Calculated properties

monoclinic lithium nickel tin oxide Li₄Ni₃SnO₈ (C2/m)
functional: r2SCAN+U
electrons per atom (filled shells, Ni 3d): 8.1
band centre from the valence band top (filled shells, Ni 3d): -3.41 eV
electrons per atom (filled shells, Sn 5s): 0.6
band centre from the valence band top (filled shells, Sn 5s): -6.95 eV
electrons per atom (filled shells, Sn 5p): 0.9
band centre from the valence band top (filled shells, Sn 5p): -4.84 eV

triclinic C₁₆H₁₃IN₂O (P-1)
functional: r2SCAN+rVV10
electrons per atom (filled shells, C 2p): 2.7
band centre from the valence band top (filled shells, C 2p): -4.91 eV
electrons per atom (filled shells, H 1s): 0.7
band centre from the valence band top (filled shells, H 1s): -5.78 eV
electrons per atom (filled shells, O 2p): 4.7
band centre from the valence band top (filled shells, O 2p): -3.89 eV